DFT results

At the r²SCAN level, a Ti substitutional on Al in YAl3N4 (Cm) (alloy with ordered site occupancy, 2a crystallographic site with 4 adjacent nitrogen atoms, 1.95 Å away on average) shows a unpaired electrons (charge +1) of 0.0 and a unpaired electrons (charge 0) of 1.
According to r²SCAN, a Sr substitutional on Sn in rutile stannic oxide (P42/mnm) has a unpaired electrons (charge 0) of 0.0, a unpaired electrons (charge -1) of 1 and a unpaired electrons (charge -2) of 0.0.